Calculated properties

crystal	system	method	remark	result
CH3 adsorbed on Al-terminated Al3Ta(110) precovered with 7.2 Br per nm²	1.4 nm² cell	rev-vdW-DF2	the surface itself rearranges; the layer rearranges into a lower form than its reference; may include a further rebuilding of the surface	shortest C–Al bond length between adsorbate and surface 1.97 angstrom; d_C–H of the adsorbed species 1.10 angstrom
CH3 on CH3-precovered (8.6 nm⁻²) Al/Sc-terminated Al3Sc(111)	cell cross-section 1.16 nm^2	rev-vdW-DF2	-	shortest C–Al bond length between adsorbate and surface 2.11 angstrom; shortest C–Sc bond length between adsorbate and surface 2.68 angstrom; maximum C-H bond length within the adsorbate 1.10 angstrom
CH2NCH2 on Al/Cu-terminated η2-CuAl(001) (axis setting b < c < a)	-	rev-vdW-DF2	-	shortest C–Al bond length between adsorbate and surface 2.16 angstrom; shortest N–Al bond length between adsorbate and surface 1.94 angstrom; d_C–H of the adsorbed species 1.10 angstrom; d_C–N of the adsorbed species 1.41 angstrom
adsorbed CHCHN on Al-terminated NiAl(100)	-	rev-vdW-DF2	-	shortest C–Al bond length between adsorbate and surface 2.02 angstrom; shortest N–Al bond length between adsorbate and surface 1.91 angstrom; maximum C-H bond length within the adsorbate 1.11 angstrom; r(C–C) within the adsorbate 1.41 angstrom; d_C–N of the adsorbed species 1.35 angstrom
adsorbed CCCC(CF2)O on θ-CuAl2(101) with mixed Al/Cu termination	-	rev-vdW-DF2	the surface itself rearranges	shortest C–Al bond length between adsorbate and surface 1.96 angstrom; shortest C–Cu bond length between adsorbate and surface 2.04 angstrom; shortest O–Al bond length between adsorbate and surface 1.76 angstrom; d_max(C-C) within the adsorbate 1.46 angstrom; d_C–O of the adsorbed species 1.36 angstrom; maximum C-F bond length within the adsorbate 1.33 angstrom